Simulation summary

reaction Mo(N(CH3)2)4* → Mo(CH3NCH2)(N(CH3)2)3* + H* on Mo/N-terminated β-Mo2N(001) by rev-vdW-DF2 => breaking C-H bond distance at the TS 1.57 Å, modulus of the imaginary harmonic frequency of the transition structure on a rigid slab 980 cm-1, transition-state net Bader charge of the adsorbate -0.92 e, ZPE correction to the forward barrier -0.15 eV
conversion of adsorbed MoCl2 and adsorbed hydrogen into adsorbed MoCl and adsorbed HCl on Mo(110) by rev-vdW-DF2 (remark: this method missed its lab check; probably too high; only an estimate, as no saddle converged) => reaction barrier referenced to the separately adsorbed reactants 3.10 eV
pristine (100) surface of TiN, MoOCl4 adsorbed on a full inhibitor layer of acetic acid (bound by AcOH → C2H3O2* + ½ H2; 5.6 per nm²), less one molecule per cell,, 10 Pa gas pressure, 1.78 nm² cell by transition-state theory on r2SCAN+rVV10 (remark: not checked against measurements; with estimated vibrations) => log10 θ_eq of the intact molecule at 400 °C, neglecting reactions 0.0
gas-phase reaction RuHF4 → RuF3 + HF by PBE0-D3(BJ) => transition-state imaginary wavenumber (magnitude) 1141 cm-1, transition-state Ru-H bond length (bond being broken) 1.615 Å, transition-state Ru-F bond length (bond being broken) 1.951 Å, length of the incipient F-H bond at the first-order saddle point 1.407 Å